First-principles data

Formula & Symmetry & System & Functional & Remark & Calculated width of the largest electronic gap close to E_F [eV] & Calculated E_gap (HOMO-LUMO) [eV] \\
\hline
Li5NCl2 & R-3m & Si substituting for N, 1 in 4 & r2SCAN & doubtful: the moment doesn't fit the electron count, so bands are partly filled on this k-mesh & 0.789 & 0.000 \\
MgZnTe2 & P3m1 & neutral Mg vacancy, 36-atom cell & PW91 & - & 1.455 & 0.000 \\
Ge3N4 & P31c & O substituting for N (site 2 of 4), 1 in 16 & HSE06 & - & 2.852 & 0.000 \\
YLuCl6 & P-6 & neutral O interstitial, 24-atom cell & PBE0@PBE & - & 5.931 & 5.931 \\